At the optB88-vdW//r²SCAN+rVV10 level, the reaction Hf(OtBu)4 → Hf(OtBu)3* + OtBu* (Hf(OtBu)4 = tetrakis(tert-butoxo)hafnium) on clean Pt(111) surface (1.67 nm² cell) (remark: not checked against measurements; its electronic state is in doubt) shows a reaction energy with the products still adsorbed, referenced to the separated reactants of -2.24 eV. At the LAK on r²SCAN geometries level, an O atom (bonded to 3 In and 1 Ga; 3.47 Å from the defect) at interstitial H (charge -1; as H on metal; nearest metals In at 1.8 Å, Ga at 1.9 Å, Ga at 2.5 Å, Ga at 2.8 Å and In at 3.8 Å) in a-InGaZnO4 cooled at a rate of 3 × 10¹² K/s (remark: such values missed their lab check; a learned potential made the glass; usually not the lowest form at this charge; includes a lasting rearrangement of the glass) shows a nuclear quadrupole coupling constant C_Q of ¹⁷O of -2.37 MHz. At the scalar-relativistic Hartree-Fock level, an isolated pair of neutral He and Ti atoms (lowest electronic state found, relative to the separate atoms) (remark: not checked against measurements) shows a V(r = 1.2 Å) of 7.074 eV, a V(r = 1.3 Å) of 4.863 eV, a V(r = 1.4 Å) of 3.396 eV, a V(r = 1.5 Å) of 2.449 eV, a V(r = 1.6 Å) of 1.862 eV and a V(r = 1.8 Å) of 1.236 eV. At the LAK + Landauer transport level, interstitial C at the asymmetric 86° grain boundary (8 -9 1 5)/(4 -3 -1 -15) in hcp Ru (site ranked 17 of 84 from the most stable by a learned potential, 0.97 solute atoms per nm²) (remark: the same calculation in r2SCAN missed its lab check on pure metals' clean boundaries) shows a RA_doped − RA_clean of -0.019 fΩ m², an area-normalized resistance of 0.803 fΩ m², an average reflection probability R for electrons incident from the (8 -9 1 5) grain of 53.9 %, an average reflection probability R for electrons incident from the (4 -3 -1 -15) grain of 59.9 % and a Landauer G/A of 0.7086 ×10¹⁵ S/m². At the r²SCAN+rVV10 level, the reaction Si-Si + HF → Si-F + H-Si of one molecule with one Si-Si bond in amorphous Si40O70 (SiOₓ, x = 1.75) (at one 2.29 Å bond picked for a low transition state, with the attacked Si bonded to 3 O and 1 Si, and the leaving Si to 3 O and 1 Si at angles of 100°, 109° and 120° to the bond) (remark: the glass is a bond-switching model) shows a zero-point correction ΔE_ZPE for the intact molecule adjacent to the bond before reaction (vs. isolated molecule and pristine glass) of 0.09 eV and a reaction-energy zero-point correction ΔZPE (free gas and pristine glass as reference) of 0.09 eV. At the r²SCAN+rVV10 level, the reaction [C4H10O3Si]H* + MoO2Cl2 → [C4H10O3Si]MoOCl2(OH)* at a full inhibitor layer of butyltrihydroxysilane (bound by Si(nBu)(OH)3 → SiC4H11O3* + ½ H2; 5.6 per nm²), less one molecule per cell, on bare TiN(100) (1.78 nm² cell) (remark: not checked against measurements) shows a reaction energy with the products still adsorbed, referenced to the separated reactants of -2.05 eV. According to GGA-PBEsol, the band of the bend of CH bonded to two C and Hf (the 4th highest in wavenumber of 5 such; 5 modes per cell) at the reacting site after the step N-H* + Hf(MeCp)2Me(OMe) → N-Hf(MeCp)2(OMe)* + CH4 on β-Si3N4(0001) with surface densities of 6.0 nm⁻² for NH2 and 6.0 nm⁻² for NH (1.5 nm² cell) (remark: not checked against measurements; the product may have lower forms; rough, from few k-points) has an IR intensity per cell summed over both in-plane directions of 49 km/mol. At the optB88-vdW//rev-vdW-DF2 level, dissociation of adsorbed cyclo[CH(SiI2)CHCHCHCH] into adsorbed Cp and adsorbed SiI2 on Ru/Si-terminated CsCl-type RuSi(110) (remark: the same calculation in rev-vdW-DF2 missed its lab check) shows a barrier height from the adsorbed reactant to the transition state of 0.81 eV. At the spin-polarized r²SCAN+rVV10 on geometries relaxed without spin level, a BaTiO3(001) thin-film capacitor (polar tetragonal P4mm phase) with TiN(001) electrodes at zero bias (short circuit) (16 cation planes thick, ending in TiO2 below and BaO above, rock-salt TiN strained to fit the film, abrupt single-domain model, polarized away from the top interface) (remark: the same calculation in HSE06 missed its lab check; the electrode is strained by up to 6.1%; carriers spilled into the film in r2SCAN+rVV10, so barriers and fields reflect a pinned band edge, not the interface; rough, as the potential in the film isn't linear) shows an E_C − E_F at the interface that the polarisation points away from of -0.49 eV, a conduction-band offset from the electrode Fermi level (P toward the interface) of -0.07 eV, a Φ_p (P pointing away from the interface) of 2.71 eV and a Φ_p (P pointing toward the interface) of 2.30 eV. According to transition-state theory on RPBE, an isolated Cu adatom on Co(0001) with 25% Si in the top layer (remark: not checked against measurements; the added element's arrangement is assumed) has a hopping rate per path in the easiest direction at 25 °C of 5.4e+10 s⁻¹. According to HSE, the V_C–B_C pair in 3C-CSi (in its lowest form at each charge) (remark: not checked against measurements) has an acceptor ionization energy (-/0) of 2.03 eV, a pressure coefficient of ε(0/-1) − E_V of -4 meV/GPa and a pressure coefficient of E_C − ε(0/-1) of 2 meV/GPa. According to DD-r²SCAN, W_Ga in gallium phosphide (GaP) (in its lowest form at each charge) (remark: not checked against measurements) has an acceptor ionization energy (-/0) of 1.54 eV, a pressure coefficient of ε(0/-1) − E_V of -7 meV/GPa and a pressure coefficient of E_C − ε(0/-1) of -11 meV/GPa. According to optB88-vdW//rev-vdW-DF2, Al(CH3)2Cl2(a) → Al(CH3)2Cl(a) + Cl(a) on the Al-terminated (110) face of Al3Ta (remark: the same calculation in rev-vdW-DF2 missed its lab check; an earlier saddle may be higher) has a barrier height from the adsorbed reactant to the transition state of 0.61 eV. According to DD-RSH-CAM, Si_As in indium aluminum arsenide (In3AlAs4) (P-43m) (an ordered alloy) has a shortest Si–Al separation, defect charge 0 of 2.44 angstrom and an off-centre displacement of the Si atom at charge 0 of 0.09 angstrom. According to r²SCAN+rVV10, a gain peak (mostly the symmetric C-H stretch of CH3 bonded to Si) in the infrared difference spectrum (after less before, reacting groups only, field normal to the surface, 20 cm-1 line width) of the step Si-H* + SiMe3Cl → Si-SiMe3* + HCl on Si(100)-(2×1):H with one H bonded to each Si of every dimer (1.2 nm² cell) (remark: not checked against measurements; this method's intensities are noisy on Si and Ge, and weak ones by twofold or more; the product may have lower forms) has an increase in infrared intensity per cell (equivalent single line of the same height) of 8.8 km/mol. At the r²SCAN+rVV10//rev-vdW-DF2 level, the reaction N2* → 2 N* on Mo(110) precovered with 12.5 NH per nm² (1.12 nm² cell) (remark: not checked against measurements) shows an energy of reaction with all species adsorbed separately of -2.00 eV.